DFT results

r²SCAN gives the (010) BaAg2SnS4 surface (No. 23) (film 3.6 angstroms in thickness) a ⟨dNN⟩ of 2.481 angstrom, a film thickness measured between the outermost atomic centers of 2.497 angstrom and a minimum nearest-neighbour distance of 2.375 angstrom.
GGA-PBE gives the (110) IrNi2Au surface (No. 47) (film 4.3 angstroms in thickness) a ⟨dNN⟩ of 2.543 angstrom, a film thickness measured between the outermost atomic centers of 2.477 angstrom and a minimum nearest-neighbour distance of 2.493 angstrom.
r²SCAN predicts that the (001) surface of IrGe (Pnma) (6.3 Å film) has a ⟨dNN⟩ of 2.453 angstrom, a film thickness measured between the outermost atomic centers of 4.933 angstrom and a minimum nearest-neighbour distance of 2.444 angstrom.
PBE+D3(BJ) gives a free-standing 2D crystal of TiSSe (No. 156) (3L) a ⟨dNN⟩ of 2.451 angstrom, a height difference Δz between the highest and lowest atoms of 14.55 angstrom and an average layer-to-layer distance of 5.777 angstrom.
GGA-PBEsol gives the (010) Pb3Se2Te surface (No. 11) (film 8.8 angstroms in thickness) a ⟨dNN⟩ of 2.887 angstrom, a film thickness measured between the outermost atomic centers of 6.979 angstrom and a minimum nearest-neighbour distance of 2.847 angstrom.
GGA-PBE gives the (010) HfZrTiN3 surface (No. 44) (film 6.7 angstroms in thickness) a ⟨dNN⟩ of 2.163 angstrom, a film thickness measured between the outermost atomic centers of 4.660 angstrom and a minimum nearest-neighbour distance of 2.043 angstrom.
rev-vdW-DF2 predicts that a sheet of PtAsF (P3m1) (5 layers) has a ⟨dNN⟩ of 2.387 angstrom, a height difference Δz between the highest and lowest atoms of 22.19 angstrom and an average layer-to-layer distance of 4.897 angstrom.
GGA-PBEsol gives the (11-20) CuPt-ordered In2AsSb surface (No. 160) (film 8.9 angstroms in thickness) a ⟨dNN⟩ of 2.675 angstrom, a film thickness measured between the outermost atomic centers of 7.666 angstrom and a minimum nearest-neighbour distance of 2.623 angstrom.
GGA-PBE predicts that the (010) GaAl2PAs2 surface (No. 44) (film 6.0 angstroms in thickness) has a ⟨dNN⟩ of 2.418 angstrom, a film thickness measured between the outermost atomic centers of 4.493 angstrom and a minimum nearest-neighbour distance of 2.385 angstrom.
GGA-PBE predicts that the (100) surface of TaNbSe8 (P422) (18.0 Å film) has a ⟨dNN⟩ of 2.594 angstrom, a film thickness measured between the outermost atomic centers of 15.83 angstrom and a minimum nearest-neighbour distance of 2.536 angstrom.
rev-vdW-DF2 predicts that a free-standing 2D crystal of FePS3 (iron phosphorus trisulfide) (No. 12) (2L) has a ⟨dNN⟩ of 2.130 angstrom, a height difference Δz between the highest and lowest atoms of 9.432 angstrom and an average layer-to-layer distance of 6.301 angstrom.
LDA predicts that the (110) surface of InLiO (P4/mmm) (10.4 Å film) has a ⟨dNN⟩ of 2.059 angstrom, a film thickness measured between the outermost atomic centers of 8.765 angstrom and a minimum nearest-neighbour distance of 1.920 angstrom.
GGA-PBEsol predicts that the (110) Hf3C2N surface (No. 139) (film 9.1 angstroms in thickness) has a ⟨dNN⟩ of 2.214 angstrom, a film thickness measured between the outermost atomic centers of 6.946 angstrom and a minimum nearest-neighbour distance of 2.123 angstrom.
r²SCAN gives the (100) surface of ThPt2Si2 (P4/nmm) (6.4 Å film) a ⟨dNN⟩ of 2.554 angstrom, a film thickness measured between the outermost atomic centers of 4.546 angstrom and a minimum nearest-neighbour distance of 2.357 angstrom.
PBE+D3(BJ) predicts that a free-standing 2D crystal of Bi2Te3 (bismuth telluride) (No. 166) (3L) has a ⟨dNN⟩ of 3.099 angstrom, a height difference Δz between the highest and lowest atoms of 27.82 angstrom and an average layer-to-layer distance of 10.14 angstrom.
GGA-PBEsol predicts that the (010) monoclinic copper(II) fluoride surface (film 9.3 angstroms in thickness) has a ⟨dNN⟩ of 1.913 angstrom, a film thickness measured between the outermost atomic centers of 8.955 angstrom and a minimum nearest-neighbour distance of 1.906 angstrom.